formula & symmetry & case & functional & result \\
\hline
TlGaSeTe & Fmmm, no. 69 & -1% uniaxial strain along [100] & PET-OMat-S (machine-learned potential) & strain energy 0.580 meV atom⁻¹; axial stress under uniaxial loading (tensile positive) -0.613 GPa \\
PdPt$_2$Ni$_2$ & Imm2, no. 44 & on the lattice of CoPt2Ni2 & DFT-PBE & net magnetization 0.5 μB/atom \\
Ga6PNAs3Sb & Cm & -1% biaxial strain in the (010) plane & MACE-MPA-0 (machine-learned potential) & mean atomic volume 22 Å^3/atom \\
SnSi$_4$C$_5$ & R3m, no. 160 & +0.5% biaxial strain in the (0001) plane & DFT-PBE & m$_e$* 0.39 m₀ \\
GeF2 & P212121 & - & PBE0@PBE & computed E$_{gap}$ 5.9 eV \\
TiSiN$_2$O & Cm, no. 8 & - & DFT-PBE & harmonic mean of the directional hole effective masses 1.600 m₀ \\
InGaAlP$_3$ & Imm2, no. 44 & on the lattice of InGaAlAs3 & DFT-PBEsol & computed E$_{gap}$ 0.8 eV \\
Mn3InC & Pm-3m & spins ferromagnetic & AM05 & mean atomic volume 11 Å^3/atom \\